Formula & Space group & Method & Result & measured \\
\hline
PtPdLa$_4$I$_2$ & P2/m, no. 10 & r²SCAN+rVV10 & platinum 5d occupation number per atom 8.7; E$_F$-referenced center of mass of the occupied Pt 5d partial DOS -4.08 eV; iodine 5p occupation number per atom 5.3; E$_F$-referenced center of mass of the occupied I 5p partial DOS -5.25 eV & - \\
ordered In$_{0.5}$Al$_{0.5}$N & I$\bar{4}$2d, no. 122 & HSE06 & theoretical energy gap 2.5 eV & In0.5Al0.5N (alloy, wurtzite, P63mc): optical gap = 2.56 eV (film, sputtered on sapphire, degenerate n-type 10^20-10^21 cm-3, Burstein-Moss shifted) \\
BaAgNbS4 & P21/m & r²SCAN+rVV10 & conduction-band effective mass 2.80 m₀ & - \\
Tl2V8O21 & C2/m & r²SCAN & oxygen 2p occupation number per atom 4.7; band center ε_2p − E$_{VBM}$ of occupied O states -2.64 eV & - \\
Sr2Pd3InGe4 & P-4m2 & r²SCAN & average Bader volume per Sr atom 18.5 Å3; average Bader volume per Pd atom 22.1 Å3; average Bader volume per In atom 21.1 Å3; average Bader volume per Ge atom 20.6 Å3 & - \\
PbSeHBr & C2/m, no. 12 & r²SCAN+rVV10 & shortest H–Se distance 1.47 Å; shortest Pb–Se distance 2.91 Å; shortest Pb–Br distance 2.94 Å & - \\
K$_2$TiW$_3$O$_{12}$ (potassium titanium tungsten oxide) & R$\bar{3}$m, rhombohedral & r²SCAN shifted to the HSE06 gap & refractive index in the long-wavelength limit 2.18; high-frequency dielectric constant 4.75; n at 589 nm 2.29; double refraction at long wavelengths 0.090; 589 nm birefringence 0.102; Abbe's number 15 & - \\
Co$_3$WP$_6$O$_{24}$ & P1, no. 1 & r²SCAN+U & shortest P–O distance 1.50 Å; shortest W–O distance 1.88 Å; shortest Co–O distance 1.90 Å & - \\
Rb3RuO3 & Cmcm & r²SCAN shifted to the HSE06 gap & refractive index at 589 nm for light polarized along a 1.99; refractive index for 589 nm light polarised parallel to the b-axis 1.90; index of refraction along c at a wavelength of 589 nm 1.86 & - \\
Zn$_8$Ag$_3$Sc & P3m1, no. 156 & r²SCAN & imaginary part of the interband dielectric function at 3 eV 17; imaginary part of the interband dielectric function at 5 eV 4.9 & - \\
SnAuBa$_2$ & P4/mmm, no. 123 & r²SCAN & elastic constant C$_{11}$ 46.6 GPa; elastic constant C$_{12}$ 22.1 GPa; elastic constant C$_{13}$ 22.9 GPa; elastic constant C$_{33}$ 61.4 GPa; elastic constant C$_{44}$ 18.4 GPa; elastic constant C$_{66}$ 19.5 GPa & - \\
Mg$_{12}$La & I4/mmm, no. 139 & r²SCAN & ΔE$_f$ -0.1 eV/atom & - \\